DFT results

GaGe2Sb in I-42d | Boltzmann equation in r2SCAN+rVV10 | relative coherence contribution to the lattice thermal conductivity at 300 K (BTE, r2SCAN) 1.00 % | average frequency-normalised phonon broadening at 300 K from r2SCAN including dispersion interactions 0.6 %
NbNa3O4 in Pmn21 | r2SCAN+U | BTE-calculated LTC along the a axis at 300 K using r2SCAN+U 6.23 W m-1 K-1 | lattice thermal conductivity along the b axis at 300 K (BTE, r2SCAN+U) 4.55 W m-1 K-1 | c-axis lattice thermal conductivity at 300 K from the Boltzmann transport equation with r2SCAN+U 6.66 W m-1 K-1 | lattice thermal conductivity along the most conductive direction at 300 K (BTE, r2SCAN+U) 6.66 W m-1 K-1 | MFP above which phonons contribute half of κL at 300 K from the Boltzmann transport equation with r²SCAN+U 28.6 nm | orientation-averaged κph at 300 K with all elements monoisotopic (Boltzmann transport, r2SCAN with a Hubbard U correction) 5.82 W m-1 K-1
Tl5As in C2/m, (100) surface | r2SCAN | work function φ 3.66 eV
NiMg3O4 in Pm-3m | Boltzmann equation in the hybrid HSE06 | ratio of coherences' conductivity κC to total lattice thermal conductivity at 300 K (Boltzmann equation, HSE06) 1.71 % | HSE06-BTE average phonon linewidth normalized by frequency at 300 K 0.94 %
Ba3SiO5 in I4/mcm | an independent-particle absorption spectrum (r2SCAN, shifted to HSE06's gap) | computed absorption onset relative to the band gap 0.55 eV
1T-NbTe2 in P-3m1 | r2SCAN | current spin polarization (I_maj − I_min)/(I_maj + I_min) 0.00 % | smallest principal value of the plasma frequency tensor 2.84 eV | max. eigenvalue of the ωp tensor 4.32 eV | ρ0λ 16.0 10⁻¹⁶ Ω m² | minimum ρλ over the transport axes 13.3 10⁻¹⁶ Ω m² | worst-axis ρλ product 27.3 10⁻¹⁶ Ω m²
Fe2DyB2 in I4/mmm | r2SCAN | volume per atom 11.8 Å³ per atom
GaZnAgS3 in C2221, temperature: 600, bands: hse06, carriers: holes, doping: 19 | r2SCAN's bands fitted to HSE06's (with spin-orbit coupling) | band-gap energy of the bands employed, from HSE06 with spin-orbit coupling (SOC) 2.43 eV
Sc2Ba3F12 in P4/mbm | HSE06, on the structure from r2SCAN, of the electrons alone, at long wavelengths | optical birefringence from the HSE06 hybrid functional 0.002 | HSE06 refractive index 1.540
Cr2V2C3 in Cmcm | r2SCAN | formation enthalpy -0.27 eV atom⁻¹
WMo2 in Fmmm | r2SCAN | width of the spectral range with hyperbolic behavior 0.00 eV | C*ab 1 | lightness L* 80.7 | a* value 1 | b* value 0.0 | lowest plasma energy ħω_p over all polarisations 7.59 eV
Cu4Rh in I4/m, (110) slab | r2SCAN | work function φ 4.48 eV
Y3InC in Pm-3m, (210) surface | r2SCAN | work function φ 3.00 eV
MgKAsO4 in Pna21, (100) slab | r2SCAN (remark: perhaps lowered by a distortion) | surface energy 0.60 J m-2
O3-NaTiO2 in R-3m | r2SCAN | G-modulus 85 GPa | Young's modulus E 209 GPa
BeK4P2 in R-3m | HSE06 | computed minimum vertical gap between the valence and conduction bands 1.93 eV